Computed values

We ran r2SCAN on the neutral molybdenum vacancy in TaMoC2 [P-6m2, hexagonal] (36-atom cell) and found that its mean outward shift of the defect site's first shell of neighbours is 0.176 Å and its largest shift of a host atom is 0.200 Å. When the neutral oxygen vacancy in rutile germanium dioxide (24-atom cell) is calculated with PBE, the mean outward shift of the defect site's first shell of neighbours is -0.036 Å and the largest shift of a host atom is 0.106 Å. We ran PBE+D3(BJ) on a neutral Mo vacancy in W3MoS8 [P-6m2] (48-atom cell) and found that its mean outward shift of the defect site's first shell of neighbours is -0.015 Å and its largest shift of a host atom is 0.028 Å. When the neutral yttrium vacancy (site 1 of 2) in Y2ScInN4 [R3m, rhombohedral] (32-atom cell) is calculated with PBEsol, the mean outward shift of the defect site's first shell of neighbours is 0.145 Å and the largest shift of a host atom is 0.171 Å. When a neutral S vacancy (site 3 of 4) in Cd3HgS4 [P3m1] (32-atom cell) is calculated with PBEsol, the mean outward shift of the defect site's first shell of neighbours is -0.325 Å and the largest shift of a host atom is 0.730 Å. We ran PBE on the neutral zinc vacancy (site 8 of 8) in zinc sulfide [P3m1, trigonal] (48-atom cell) and found that its mean outward shift of the defect site's first shell of neighbours is -0.038 Å and its largest shift of a host atom is 0.082 Å. When the neutral silicon vacancy in 3C-silicon carbide [F-43m, cubic] (54-atom cell) is calculated with PBE, the mean outward shift of the defect site's first shell of neighbours is 0.186 Å and the largest shift of a host atom is 0.186 Å. When a neutral Sc-on-Sb antisite in ScGeSbTe4 [R3m] (28-atom cell) is calculated with r²SCAN+rVV10, the mean outward shift of the defect site's first shell of neighbours is -0.134 Å and the largest shift of a host atom is 0.230 Å. We ran LDA on the neutral niobium vacancy in TaNbN2 [Imm2, orthorhombic] (32-atom cell) and found that its mean outward shift of the defect site's first shell of neighbours is 0.098 Å and its largest shift of a host atom is 0.137 Å. When the neutral indium vacancy in Ba4Mg2In2Si3Ge [Fmm2, orthorhombic] (24-atom cell) is calculated with PBEsol, the mean outward shift of the defect site's first shell of neighbours is 0.010 Å and the largest shift of a host atom is 0.236 Å. We ran r2SCAN on a neutral aluminum-on-indium antisite defect in ZnAlInSe4 [I-4, tetragonal] (35-atom cell) and found that its mean outward shift of the defect site's first shell of neighbours is -0.182 Å and its largest shift of a host atom is 0.184 Å. We ran r²SCAN+D3(BJ) on the neutral tellurium vacancy (site 6 of 9) in Bi2Sb4Te9 [P1, triclinic] (30-atom cell) and found that its mean outward shift of the defect site's first shell of neighbours is -0.140 Å and its largest shift of a host atom is 0.729 Å. We ran LDA on a neutral Sr vacancy in Sr4SiIBr3 [P-43m] (36-atom cell) and found that its mean outward shift of the defect site's first shell of neighbours is 0.935 Å and its largest shift of a host atom is 2.472 Å. We ran r2SCAN on a neutral Ti vacancy in Hf2ZrTiO8 [I-4] (48-atom cell) and found that its mean outward shift of the defect site's first shell of neighbours is 0.163 Å and its largest shift of a host atom is 0.165 Å. We ran PBE on the neutral rhenium vacancy (site 2 of 2) in MgZn2-type ZrRe2 (36-atom cell) and found that its mean outward shift of the defect site's first shell of neighbours is -0.074 Å and its largest shift of a host atom is 0.074 Å. When a neutral Se-on-W antisite (next to 6 Se) in WMoSe3Te [P3m1] (36-atom cell) is calculated with PBE+D3(BJ), the mean outward shift of the defect site's first shell of neighbours is 0.131 Å and the largest shift of a host atom is 0.199 Å. When the neutral selenium vacancy in Cd4S3Se [Pmm2, orthorhombic] (32-atom cell) is calculated with r2SCAN, the mean outward shift of the defect site's first shell of neighbours is -0.240 Å and the largest shift of a host atom is 0.727 Å. We ran r2SCAN on a neutral Si-on-C antisite (next to 4 V) in VSiC2 [P3m1] (32-atom cell) and found that its mean outward shift of the defect site's first shell of neighbours is 0.334 Å and its largest shift of a host atom is 0.702 Å. When the neutral tantalum vacancy in TaNbC2 [P4/mmm, tetragonal] (32-atom cell) is calculated with PBEsol, the mean outward shift of the defect site's first shell of neighbours is 0.021 Å and the largest shift of a host atom is 0.067 Å. When the neutral iodine vacancy (2-fold site) in LiAuI4 [P21/c, monoclinic] (24-atom cell) is calculated with PBE+D3(BJ), the mean outward shift of the defect site's first shell of neighbours is 0.195 Å and the largest shift of a host atom is 0.317 Å. We ran PBE on the neutral titanium vacancy (site 3 of 3) in Ti5SnN6 [C2/m, monoclinic] (24-atom cell) and found that its mean outward shift of the defect site's first shell of neighbours is 0.136 Å and its largest shift of a host atom is 0.179 Å. We ran PBEsol on a neutral lead-on-tin antisite defect in SnPb3Te4 [Pm-3m, cubic] (32-atom cell) and found that its mean outward shift of the defect site's first shell of neighbours is 0.038 Å and its largest shift of a host atom is 0.038 Å. We ran PBEsol on a neutral Pd-on-Pt antisite in L11 PtPd [R-3m] (32-atom cell) and found that its mean outward shift of the defect site's first shell of neighbours is 0.001 Å and its largest shift of a host atom is 0.003 Å. When the neutral gallium vacancy in MAX-phase Ti2GaC (32-atom cell) is calculated with PBEsol, the mean outward shift of the defect site's first shell of neighbours is 0.002 Å and the largest shift of a host atom is 0.038 Å.